Simulation summary

* Sc₃PdCu₈ (P3m1, #156), Pd_Cu[0] (site 3 of 4), 36-atom supercell: r²SCAN mean radial displacement of the defect's first coordination shell (positive outward) 0.028 Å, maximum host-atom displacement 0.096 Å
* SnSi₅ (P3m1, #156), Si_Sn[0] (site 2 of 2), 36-atom supercell: r²SCAN mean radial displacement of the defect's first coordination shell (positive outward) -0.182 Å, maximum host-atom displacement 0.183 Å
* MgZn₇S₈ (P3m1, #156), Mg_Zn[0] (site 1 of 3), 32-atom supercell: r²SCAN mean radial displacement of the defect's first coordination shell (positive outward) 0.067 Å, maximum host-atom displacement 0.074 Å
* GaAlNSb (Cc, #9), V_N[0], 40-atom supercell: r²SCAN mean radial displacement of the defect's first coordination shell (positive outward) 0.067 Å, maximum host-atom displacement 0.436 Å
* Cd8S3Se3Te2 (Pm), neutral Se-on-S antisite (site 1 of 2), 32-atom cell: r²SCAN mean radial displacement of the defect's first coordination shell (positive outward) 0.086 Å, maximum host-atom displacement 0.091 Å
* angelellite (Fe₄As₂O₁₁) (P1̄, #2), V_O[0] (site 2 of 6), 34-atom supercell: HSE (remark: not the ground state; doubtful: the result may have an error that comes from the set-up or the analysis) mean radial displacement of the defect's first coordination shell (positive outward) -0.218 Å
* Ta₂RhC (R3̄m, #166), V_Ta[0], 28-atom supercell: r²SCAN mean radial displacement of the defect's first coordination shell (positive outward) 0.037 Å, maximum host-atom displacement 0.271 Å
* RuIn2 (P4/mmm), neutral In-on-Ru antisite, 24-atom cell: r²SCAN mean radial displacement of the defect's first coordination shell (positive outward) 0.054 Å, maximum host-atom displacement 0.271 Å
* LaTa₄O₁₂ (Im3̄m, #229), V_O[0], 34-atom supercell: r²SCAN mean radial displacement of the defect's first coordination shell (positive outward) 0.174 Å, maximum host-atom displacement 0.669 Å
* Zr₃Ge₂ (P4/mbm, #127), V_Zr[0] (4-fold site), 30-atom supercell: r²SCAN mean radial displacement of the defect's first coordination shell (positive outward) -0.004 Å, maximum host-atom displacement 0.170 Å
* In₂GaPAs₂ (Pm, #6), P_As[0] (site 1 of 4), 24-atom supercell: r²SCAN mean radial displacement of the defect's first coordination shell (positive outward) -0.052 Å, maximum host-atom displacement 0.070 Å
* InAl₅N₃As₃ (Cm, #8), V_N[0] (next to 4 Al), 36-atom supercell: r²SCAN mean radial displacement of the defect's first coordination shell (positive outward) 0.373 Å, maximum host-atom displacement 1.409 Å